Simulation summary

TiV2Pt9 (P4/mmm), Zr substituting for V, 1 in 8
functional: MACE-MPA-0 (machine-learned potential)
substitution energy E_sub: -2.03 eV

monoclinic La2Fe2SiGe3 (Pm)
functional: r²SCAN+rVV10
remark: doubtful: it includes the strain energy of another functional's geometry
enthalpy of mixing ΔH_mix from the P21/m end members LaFeSi2 and LaFeGe2: -29.83 meV atom⁻¹

trigonal In4N3P (P3m1), neutral In-site vacancy (site 4 of 4), supercell size: 32 atoms, reference: pure elements
functional: r²SCAN+SOC
remark: doubtful: it includes the strain energy of another functional's geometry
energy of formation: 5.00 eV

trigonal K3ZrTa2O9 (P-3m1)
functional: DFT-PBEsol
DOS near E_F (about ±0.4 eV): 0.400 states/eV per atom

trigonal Fe2Co3Ga (P-3m1)
functional: DFT-r2SCAN
DOS near E_F (about ±0.4 eV): 0.307 states/eV per atom
spin polarization near the Fermi level: 7.00 %
maximum atom-resolved spin moment: 3.052 Bohr magnetons

tetragonal Ru4Au5 (I4/mmm)
functional: TM
DOS near E_F (about ±0.4 eV): 1.054 states/eV per atom

trigonal Sc3GaAl2N6 (P3m1), C substituting for N (site 6 of 6), 1 out of 18
functional: r²SCAN+rVV10
remark: doubtful: it includes the strain energy of another functional's geometry
substitution energy E_sub: 3.91 eV

hexagonal Y6NiIn2 (P-62m), Zr substituting for Y (14-fold site), 1 out of 18
functional: DFT-r2SCAN
substitution energy E_sub: 0.20 eV